Computed values

Ni₅CuIn₂ (Pbam, No. 55)
functional: DFT-r2SCAN
magnetization: 0.079 T
spin polarization of the density of states at the Fermi level: -56 %

Sr₂EuPaO₆ (C2/m, No. 12)
functional: DFT-r2SCAN
magnetization: 0.43 T

Cs₂KPu₃O₁₂ (R-3m, No. 166)
functional: DFT-r2SCAN
magnetization: 0.035 T

Ba₂LaWO₆ (P2₁/c, No. 14)
functional: r2SCAN+U
magnetization: 0.073 T

CsCeZn₂Br₈ (R-3, No. 148)
functional: r2SCAN+U
magnetization: 0.028 T

K6V3Cl14 (P3)
functional: r2SCAN+U+rVV10
magnetization: 0.13 T

Na₃Mn₃TaSe₈ (R-3m, No. 166)
functional: DFT-r2SCAN
magnetization: 0.44 T
spin polarization of the density of states at the Fermi level: 100 %

CsNaMnSe₃ (P2₁/m, No. 11)
functional: r2SCAN+rVV10
magnetization: 0.20 T
spin polarization of the density of states at the Fermi level: 100 %